First-principles data

At the PBEsol on HSE06 geometries level, a Te-vacancy complex in diamond cubic silicon (space group No. 227) (charge -1, spin 1/2, about Cs symmetry, nucleus: Si with 4 Si at 2.36 to 2.39 Å, 4.05 Å from the atom with the most spin, mean of 2 alike) (remark: the isotropic part lacks core polarization) shows an isotropic ²⁹Si hyperfine parameter A_iso of -14.8 MHz and an anisotropic part b of the silicon-29 hyperfine interaction (where A∥ = a + 2b) of -3.34 MHz.
At the PBEsol on HSE06 geometries level, P at the Si position paired with an O interstitial defect in beta-silicon nitride (space group No. 176) (charge 0, spin 1/2, about Cs symmetry, nucleus: Si with 4 N at 1.73 to 1.75 Å, 3.34 Å from the atom with the most spin, mean of 2 alike) (remark: the isotropic part lacks core polarization) shows an isotropic ²⁹Si hyperfine parameter A_iso of 2.98 MHz and an anisotropic part b of the silicon-29 hyperfine interaction (where A∥ = a + 2b) of -0.48 MHz.
At the PBEsol on HSE06 geometries level, N at the C position paired with a missing C atom in 3C-silicon carbide (3C polytype, charge 0, spin 1/2, about Cs symmetry, nucleus: Si with 2 C at 2.01 to 2.02 Å and 3 Si at 2.37 to 2.64 Å, 2.63 Å from the atom with the most spin) (remark: the isotropic part lacks core polarization) shows an isotropic ²⁹Si hyperfine parameter A_iso of 29.0 MHz and an anisotropic part b of the silicon-29 hyperfine interaction (where A∥ = a + 2b) of -5.55 MHz.
At the PBEsol on HSE06 geometries level, an oxygen–silicon divacancy in quartz (silicon dioxide) (space group No. 154) (charge -1, spin 1/2, about C1 symmetry, nucleus: Si with 4 O at 1.59 to 1.65 Å, 1.59 Å from the atom with the most spin) (remark: the isotropic part lacks core polarization) shows an isotropic ²⁹Si hyperfine parameter A_iso of 20.6 MHz and an anisotropic part b of the silicon-29 hyperfine interaction (where A∥ = a + 2b) of -1.98 MHz.